r²SCAN predicts that tetragonal Ni2 Si4 Ti1 V1 (space group P4/mmm) (P4/mmm order with 33% unlike pairs) has a total magnetic moment per atom of 0.14 μB per atom.
PBEsol gives orthorhombic Mn1 Pt2 (space group Pnma) a total magnetic moment per atom of 0.00 μB per atom.
vdW-DF2 gives monoclinic Fe2 Ge1 Mn2 Sc4 Si3 (space group Pm) a total magnetic moment per atom of 0.52 μB per atom.
PBEsol gives Co7GeSi6 (space group P4/mmm) a total magnetic moment per atom of 0.24 μB per atom.